DFT results

formula, space group, method, ΔH_f [eV atom⁻¹]
ordered W0.5Mo0.5AsI, No. 187, rev-vdW-DF2, 0.17